First-principles data

Ga7N2P4As (R3m)
functional: MACE-MPA-0 (machine-learned potential)
elastic constant C44: 36.24 GPa
Poisson's ratio (Hill average): 0.300
Vickers hardness (empirical estimate): 5.719 GPa
longitudinal speed of sound in a polycrystal: 5.398 km/s
transverse speed of sound in a polycrystal: 2.883 km/s
elastic Debye temperature: 361.8 K